Simulation summary

DFT-r2SCAN gives LaFe$_2$In (space group Pmma) a states at the Fermi level per eV per atom of its element (La 5d) of 0.71, a states at the Fermi level per eV per atom of its element (La 4f) of 0.091, a states at the Fermi level per eV per atom of its element (Fe 3d) of 0.77, a states at the Fermi level per eV per atom of its element (In 5s) of 0.048 and a states at the Fermi level per eV per atom of its element (In 5p) of 0.40. DFT-r2SCAN predicts that Sr$_2$CaPd$_4$Sb$_3$ (space group P$\bar{4}$m2) has a colour CIELAB (L*) of 71, a colour CIELAB (a*) of 8, a colour CIELAB (b*) of 10 and a colour CIELAB (C*) of 13. DFT-r2SCAN predicts that Y$_2$Zn$_5$Ga$_3$ (space group P$\bar{4}$m2) has a width of hyperbolic range of 0.00 eV and a mean interband ε2 from 800 to 2500 nm of 28. DFT-r2SCAN gives BaZnBe$_2$(BO$_3$)$_2$F$_2$ (space group P$\bar{3}$) a bulk modulus of 109 GPa.